At the PBEsol (partly with r²SCAN force constants) + T-matrix and Boltzmann transport level, the Ag_Al defect in wurtzite aluminum nitride (space group P6_3mc) (1 × 10^20 defects per cm^3, each with charge +1 and 3 unpaired electrons, no scattering by free carriers, mean over crystal directions) (remark: the same calculation in r2SCAN missed its lab check on dopants that give free carriers; the defect's scattering is probably a little low; leaves out scattering by the defect's spin or reorientation; from a small supercell, whose images affect the defect strongly) shows a phonon thermal conductivity at 300 K with mean free paths limited to 20 nm by boundary scattering of 27.0 W/m·K, a phonon thermal conductivity at 300 K with mean free paths limited to 100 nm by boundary scattering of 53.4 W/m·K and a phonon thermal conductivity at 300 K with mean free paths limited to 1000 nm by boundary scattering of 79.7 W/m·K. At the r²SCAN + T-matrix and Boltzmann transport level, the O_Sb defect in zinc-blende aluminum antimonide (+1 charge state, O displaced from the lattice site on relaxation, without phonon–carrier scattering) (remark: this method missed its lab check on dopants that give free carriers; the defect's scattering is probably a little low) shows a κ_lat(300 K) at a defect concentration of 1×10¹⁷ cm⁻³ of 62.3 W/m·K, a phononic thermal conductivity at 300 K with 1 × 10¹⁸ defects per cubic centimeter of 58.0 W/m·K, a 300 K lattice thermal conductivity at a defect density of 1E19 cm-3 of 38.2 W/m·K and a κ_ph (T = 300 K, N_def = 1 × 10²⁰ cm⁻³) of 14.1 W/m·K. At the r²SCAN + T-matrix and Boltzmann transport level, the Mg_i defect in rutile stannic oxide (space group P4_2/mnm) (charge state +2, free-carrier scattering neglected, defect concentration 1 × 10²⁰ cm⁻³, directionally averaged) (remark: this method missed its lab check on dopants that give free carriers; the defect's scattering is probably a little low) shows a phonon thermal conductivity at 300 K with mean free paths limited to 20 nm by boundary scattering of 9.31 W/m·K, a phonon thermal conductivity at 300 K with mean free paths limited to 100 nm by boundary scattering of 16.0 W/m·K and a phonon thermal conductivity at 300 K with mean free paths limited to 1000 nm by boundary scattering of 24.6 W/m·K. According to HSE06 (partly with r²SCAN force constants) + T-matrix and Boltzmann transport, the Gd_Ga defect in rhombohedral ZnInGaO4 (indium gallium zinc oxide) (space group R3m) (ordered structure, neutral defects, concentration 1 × 10²⁰ cm⁻³, directionally averaged) (remark: the same calculation in r2SCAN missed its lab check; the real, disordered material conducts heat much less well) has a phonon thermal conductivity at 300 K with the defect's mass mismatch but unchanged force constants of 22.3 W/m·K and a κ_L (300 K, defect IFC perturbation only) of 22.4 W/m·K. At the PBEsol (partly with r²SCAN force constants) + T-matrix and Boltzmann transport level, interstitial F in 4H-SiC (space group P63mc) (4H polytype, charge +1, no free-carrier scattering, averaged over directions) (remark: the same calculation in r2SCAN missed its lab check on dopants that give free carriers; the defect's scattering is probably a little low; rough, as an atom is too loosely held to be harmonic) shows a κ_lat(300 K) at a defect concentration of 1×10¹⁷ cm⁻³ of 424 W/m·K, a phononic thermal conductivity at 300 K with 1 × 10¹⁸ defects per cubic centimeter of 413 W/m·K, a 300 K lattice thermal conductivity at a defect density of 1E19 cm-3 of 364 W/m·K, a κ_ph (T = 300 K, N_def = 1 × 10²⁰ cm⁻³) of 233 W/m·K and a phononic thermal conductivity at 300 K with 1 × 10²¹ defects per cubic centimetre of 96.4 W/m·K. According to HSE06 (partly with r²SCAN force constants) + T-matrix and Boltzmann transport, the Mo_i defect in zinc-blende boron arsenide (neutral, defect concentration 1 × 10²⁰ cm⁻³) (remark: the same calculation in r2SCAN missed its lab check; from a small supercell, whose images affect the defect strongly) has a lattice thermal conductivity at 300 K with defect scattering from force-constant changes only (defect mass neglected) of 96.2 W/m·K. According to HSE06 (partly with r²SCAN force constants) + T-matrix and Boltzmann transport, the Bi_Si defect in beta-silicon nitride (space group P6_3/m) (defect charge -1, off-center Bi resembling an interstitial next to a vacancy, scattering by free carriers excluded, mean over crystal directions) (remark: the same calculation in r2SCAN missed its lab check on dopants that give free carriers; the defect's scattering is probably a little low; rough, as it's largely extrapolated to long waves; this method makes the pure crystal's conductivity far too high) has a phononic thermal conductivity at 300 K with 1 × 10²¹ defects per cubic centimetre of 13.8 W/m·K. According to r²SCAN + T-matrix and Boltzmann transport, the Mn_Ga defect in zinc-blende gallium antimonide (charge state -1, 5 unpaired electrons, free-carrier scattering neglected, defect concentration 1 × 10²⁰ cm⁻³) (remark: this method missed its lab check on dopants that give free carriers; leaves out scattering by the defect's spin or reorientation) has a phonon thermal conductivity at 300 K with the defect's mass mismatch but unchanged force constants of 35.7 W/m·K. At the r²SCAN + T-matrix and Boltzmann transport level, As on O's site in monoclinic ZrO2 (space group P21/c) (threefold O site, charge +5, As relaxed off the site, like an interstitial beside a vacancy, no free-carrier scattering, 1e20 defects/cm³, axes a < b < c) (remark: this method missed its lab check on dopants that give free carriers; the defect's scattering is probably a little low; the host's anharmonic force constants fit less well than usual) shows a lattice thermal conductivity κ_lat in the [100] direction at 300 K of 7.10 W/m·K, a b-axis lattice thermal conductivity κ_lat at 300 K of 7.76 W/m·K and a lattice thermal conductivity κ_L along c* at 300 K of 6.32 W/m·K. According to HSE06 (partly with r²SCAN force constants) + T-matrix and Boltzmann transport, the Fe_Ga defect in α-gallium(III) oxide (space group R-3c) (1 × 10^20 defects per cm^3, each with charge +2 and 3 unpaired electrons, no scattering by free carriers, mean over crystal directions) (remark: the same calculation in r2SCAN missed its lab check on dopants that give free carriers; the defect's scattering is probably a little low; leaves out scattering by the defect's spin or reorientation) has a phonon thermal conductivity at 300 K with mean free paths limited to 20 nm by boundary scattering of 5.24 W/m·K, a phonon thermal conductivity at 300 K with mean free paths limited to 100 nm by boundary scattering of 7.81 W/m·K and a phonon thermal conductivity at 300 K with mean free paths limited to 1000 nm by boundary scattering of 11.3 W/m·K. According to r²SCAN + T-matrix and Boltzmann transport, the Cl_i defect in wurtzite gallium(III) nitride (space group P6_3mc) (N_defect = 1e20 cm^-3, charge state +1, free-carrier scattering omitted) (remark: this method missed its lab check on dopants that give free carriers; the defect's scattering is probably a little low) has a phonon thermal conductivity normal to the c-axis at 300 K of 71.2 W/m·K and a lattice thermal conductivity along the c axis at 300 K of 65.6 W/m·K. According to PBEsol (partly with r²SCAN force constants) + T-matrix and Boltzmann transport, the Pd_Mg defect in rock-salt magnesia (N_defect = 1e20 cm^-3, charge state +2, free-carrier scattering omitted) (remark: the same calculation in r2SCAN missed its lab check on dopants that give free carriers; the defect's scattering is probably a little low) has a phonon thermal conductivity at 300 K with mean free paths limited to 20 nm by boundary scattering of 16.4 W/m·K, a phonon thermal conductivity at 300 K with mean free paths limited to 100 nm by boundary scattering of 24.6 W/m·K and a phonon thermal conductivity at 300 K with mean free paths limited to 1000 nm by boundary scattering of 32.1 W/m·K. At the r²SCAN + T-matrix and Boltzmann transport level, the B_O defect in bixbyite indium(III) oxide (defect charge +5, off-center B resembling an interstitial next to a vacancy, scattering by free carriers excluded, 1e20 defects per cm³) (remark: this method missed its lab check on dopants that give free carriers; the defect's scattering is probably a little low) shows a κ_L (300 K, defect IFC perturbation only) of 8.59 W/m·K. At the HSE06 (partly with r²SCAN force constants) + T-matrix and Boltzmann transport level, Cr on Hf's site in monoclinic HfO2 (space group P21/c) (charge -1, 3 unpaired electrons, no free-carrier scattering, 1e20 defects/cm³, averaged over directions) (remark: the same calculation in r2SCAN missed its lab check on dopants that give free carriers; leaves out scattering by the defect's spin or reorientation; the host's anharmonic force constants fit less well than usual) shows a phonon thermal conductivity at 300 K with the defect's mass mismatch but unchanged force constants of 12.4 W/m·K. According to r²SCAN + T-matrix and Boltzmann transport, the Gd_C defect in cubic diamond (carbon) (charge state q = 0, spin S = 1/2, defect density 1×10²⁰ cm⁻³) (remark: this method missed its lab check; leaves out scattering by the defect's spin or reorientation; the force constants are rough; its structure depends on the supercell's size) has a phonon thermal conductivity at 300 K with the defect's mass mismatch but unchanged force constants of 503 W/m·K and a κ_L (300 K, defect IFC perturbation only) of 410 W/m·K. At the r²SCAN + T-matrix and Boltzmann transport level, W on Ge's site in zinc-blende GeSi (space group F-43m) (ordered model, charge -2, no free-carrier scattering, 1e20 defects/cm³) (remark: this method missed its lab check on dopants that give free carriers; the real, disordered material conducts heat much less well) shows a phonon thermal conductivity at 300 K with the defect's mass mismatch but unchanged force constants of 48.9 W/m·K and a κ_L (300 K, defect IFC perturbation only) of 69.5 W/m·K. At the PBEsol (partly with r²SCAN force constants) + T-matrix and Boltzmann transport level, C on Al's site in alpha-Al2O3 (space group R-3c) (charge -1, no free-carrier scattering, averaged over directions) (remark: the same calculation in r2SCAN missed its lab check on dopants that give free carriers; the defect's scattering is probably a little low) shows a κ_lat(300 K) at a defect concentration of 1×10¹⁷ cm⁻³ of 36.4 W/m·K, a phononic thermal conductivity at 300 K with 1 × 10¹⁸ defects per cubic centimeter of 36.3 W/m·K, a 300 K lattice thermal conductivity at a defect density of 1E19 cm-3 of 35.1 W/m·K, a κ_ph (T = 300 K, N_def = 1 × 10²⁰ cm⁻³) of 27.9 W/m·K and a phononic thermal conductivity at 300 K with 1 × 10²¹ defects per cubic centimetre of 14.8 W/m·K. At the r²SCAN + T-matrix and Boltzmann transport level, the Zn_i defect in B3 aluminium phosphide (+2 charge state, excluding phonon scattering by free carriers) (remark: this method missed its lab check on dopants that give free carriers; the defect's scattering is probably a little low) shows a κ_lat(300 K) at a defect concentration of 1×10¹⁷ cm⁻³ of 105 W/m·K, a phononic thermal conductivity at 300 K with 1 × 10¹⁸ defects per cubic centimeter of 103 W/m·K, a 300 K lattice thermal conductivity at a defect density of 1E19 cm-3 of 86.0 W/m·K, a κ_ph (T = 300 K, N_def = 1 × 10²⁰ cm⁻³) of 43.9 W/m·K and a phononic thermal conductivity at 300 K with 1 × 10²¹ defects per cubic centimetre of 16.1 W/m·K. According to PBEsol (partly with r²SCAN force constants) + T-matrix and Boltzmann transport, a vacancy on Zn's site in zinc-blende ZnTe (-2 charge state, excluding phonon scattering by free carriers) (remark: the same calculation in r2SCAN missed its lab check on dopants that give free carriers; the defect's scattering is probably a little low; a lower structure may have been missed; this charge state may not be the stable one) has a κ_lat(300 K) at a defect concentration of 1×10¹⁷ cm⁻³ of 21.6 W/m·K, a phononic thermal conductivity at 300 K with 1 × 10¹⁸ defects per cubic centimeter of 21.2 W/m·K, a 300 K lattice thermal conductivity at a defect density of 1E19 cm-3 of 18.6 W/m·K, a κ_ph (T = 300 K, N_def = 1 × 10²⁰ cm⁻³) of 10.1 W/m·K and a phononic thermal conductivity at 300 K with 1 × 10²¹ defects per cubic centimetre of 3.35 W/m·K. According to HSE06 (partly with r²SCAN force constants) + T-matrix and Boltzmann transport, the Mo_Si defect in diamond cubic silicon (-1 charge state with 1 unpaired e⁻, excluding scattering by free carriers) (remark: the same calculation in r2SCAN missed its lab check on dopants that give free carriers; leaves out scattering by the defect's spin or reorientation; from a small supercell, whose images affect the defect strongly; the force constants are rough) has a κ_lat(300 K) at a defect concentration of 1×10¹⁷ cm⁻³ of 173 W/m·K, a phononic thermal conductivity at 300 K with 1 × 10¹⁸ defects per cubic centimeter of 167 W/m·K, a 300 K lattice thermal conductivity at a defect density of 1E19 cm-3 of 138 W/m·K and a κ_ph (T = 300 K, N_def = 1 × 10²⁰ cm⁻³) of 76.6 W/m·K. According to HSE06 (partly with r²SCAN force constants) + T-matrix and Boltzmann transport, interstitial Mg in BN (space group F-43m) (neutral) (remark: the same calculation in r2SCAN missed its lab check; rough, as it's largely extrapolated to long waves; from a small supercell, whose images affect the defect strongly) has a phononic thermal conductivity at 300 K with 1 × 10²¹ defects per cubic centimetre of 91.1 W/m·K.